Calculated properties

compound, space group, case, theory, electronic density of states near the Fermi level (within about 0.4 eV) [states/eV per atom], near-E_F spin polarization [%], total spin magnetic moment of the cell [Bohr magnetons], highest spin magnetic moment among all atomic sites [Bohr magnetons]
ScFeAl, Amm2, "neutral Fe vacancy (site 1 of 3), periodic cell with 36 atoms", PBEsol, 0.919, -18.44, 13.1, 1.624